We ran r2SCAN+rVV10 on a shorted capacitor of tetragonal (P4mm) BaTiO3 (001) on SrO-ended SrRuO3(001) and under SrO-ended SrVO3(001) (17 cation planes thick, ending in TiO2, cubic perovskite SrRuO3 and cubic perovskite SrVO3 strained to fit the film, abrupt single-domain model, polarized away from the top interface, reached by spontaneous reversal from the opposite polarity, at the interface that the polarization points toward) (remark: not checked against measurements) and found that its areal density of contacts from the film's Ti to the electrode's O is 6.4 per nm², its shortest length of contacts from the film's Ti to the electrode's O is 1.82 Å, its mean length of contacts from the film's Ti to the electrode's O is 1.82 Å, its areal density of contacts from the film's O to the electrode's Sr is 25.4 per nm², its shortest length of contacts from the film's O to the electrode's Sr is 2.83 Å and its mean length of contacts from the film's O to the electrode's Sr is 2.83 Å. We ran r2SCAN+rVV10 on (001)-oriented tetragonal P4mm PbTiO3 sandwiched between a SrO-terminated SrRuO3(001) bottom electrode and a SrO-terminated SrVO3(001) top electrode, electrodes shorted (17 cation planes thick, ending in TiO2, cubic perovskite SrRuO3 and cubic perovskite SrVO3 strained to fit the film, abrupt single-domain model, polarized away from the top interface, reached by spontaneous reversal from the opposite polarity, at the interface that the polarization points away from) (remark: not checked against measurements) and found that its areal density of contacts from the film's Ti to the electrode's O is 6.6 per nm², its shortest length of contacts from the film's Ti to the electrode's O is 2.20 Å, its mean length of contacts from the film's Ti to the electrode's O is 2.20 Å, its areal density of contacts from the film's O to the electrode's Sr is 26.6 per nm², its shortest length of contacts from the film's O to the electrode's Sr is 2.59 Å and its mean length of contacts from the film's O to the electrode's Sr is 2.59 Å.